Simulation summary

r²SCAN predicts that WMoN2 (P-6m2) (under 5 GPa) has a DOS within ~0.4 eV of E_F of 0.535 states/eV per atom.